Calculated properties

rev-vdW-DF2//r2SCAN+rVV10 run on amorphous SiO₂ surface with an OH density of 4.1 nm⁻², etch step (*O)2SiF(OH) + HF(g) + HF(g) → (*O)SiF2(OH) + *OH + HF(g) (HF breaking the Si-O back bond, with a second HF as the proton's relay), at a site where one Si atom starts bonded to F at 1.59, O at 1.59, O at 1.61, O at 1.63 Å, 1.45 nm² cell (remark: not checked against measurements; one patch of a glass that a learned potential made; one site of one small amorphous model; the reference surface relaxed to a lower form; the surface is metastable, as it has a lower form) finished: coadsorption energy of the two molecules before reaction (negative = bound) = -1.08 eV, E_rxn, isolated reactants to isolated products = -0.21 eV, overall reaction energy at the most favorable site found, separated reactants to separated products = -0.68 eV, reaction energy from the separated reactants to the adsorbed products, before desorption = -0.87 eV